Simulation summary

Formula, Space group, Case, Functional, Remark, Surface formation energy [J/m²]
Ni3 Sn2 (10-11), R-3m, 4.4 Å thick layer, r2SCAN+rVV10, doubtful: it includes the strain energy of another functional's geometry, 1.4
Ba3 Cu2 O6 (101), I4/mmm, 3.8 Å thick layer, PBEsol, -, 0.7
TiMo3, Cmmm, "(010) surface, 6.7 Å film", WC, doubtful: it includes the strain energy of another functional's geometry, 2.9
As1 H1 Sr1 (110), P2₁/m, 6.3 Å thick layer, HISS, doubtful: it includes the strain energy of another functional's geometry, 0.3
Cu1 Pd3 (10-10), P6₃/mmc, 9.3 Å thick layer, r2SCAN, -, 1.6
Al1 Nb1 O4 (010), C2/c, 10.1 Å thick layer, vdW-DF3-opt2, -, 1.7
S1 Si1 U1 (100), P4/nmm, 7.4 Å thick layer, LDA, doubtful: it includes the strain energy of another functional's geometry, 1.8
Ga2 Mn1 Ni3 (11-20), P-3m1, 8.1 Å thick layer, vdW-DF2, doubtful: it includes the strain energy of another functional's geometry, 0.8
Pb4 Se3 Te1 (100), P2₁/m, 10.1 Å thick layer, r2SCAN, "doubtful: the cells may differ in a second way, such as a distortion that only some of them made, so their differences needn't come from the stated change", 0.3
H1 N1 Sr1 (110), I4mm, 10.6 Å thick layer, PET-OMAD-S (machine-learned potential), -, 0.2
Cd2 Mg1 Se5 Sn2 (11-20), R3m, 4.1 Å thick layer, PBEsol, -, 0.2
Nb4N5, I4/m, "(110) surface, 14.5 Å film", PET-OMat-S (machine-learned potential), -, 1.9
ZrPdIn2, P4/mmm, "(110) surface, 9.1 Å film", PBEsol, -, 1.3
Tl2ZnSnSe4, I-42m, "(100) surface, 12.0 Å film", r2SCAN, -, 0.2
SrLa4Pt4, I4/m, "(100) surface, 9.5 Å film", SevenNet-l3i5 (machine-learned potential), -, 0.4
PbSnTe2, R3m, "(11-20) surface, 8.8 Å film", PBEsol, -, 0.3
Na1 P1 Rb2 (10-10), P6₃/mmc, 9.1 Å thick layer, PBEsol, -, 0.3
Rh4 Sc4 Y5 (101), I4/m, 11.8 Å thick layer, PET-MAD-S 1.6 (machine-learned potential), -, 1.2
Ba2 Ir1 O3 (100), Immm, 7.7 Å thick layer, HSE03, doubtful: it includes the strain energy of another functional's geometry, 1.1
Sc1 Sn1 Y1 (101), P4/nmm, 7.7 Å thick layer, SevenNet-0 (machine-learned potential), -, 0.9
CoB, I41/amd, "(110) surface, 5.2 Å film", PBEsol, -, 2.5
C3 Hf1 Nb2 (10-10), P-3m1, 5.5 Å thick layer, HSE06, doubtful: it includes the strain energy of another functional's geometry, 3.9
Cu1 Hf1 Pd1 (110), I4mm, 11.9 Å thick layer, HISS, doubtful: it includes the strain energy of another functional's geometry, 1.8
As1 Ga4 N1 P2 (010), Cm, 7.4 Å thick layer, LDA, doubtful: it includes the strain energy of another functional's geometry, 0.8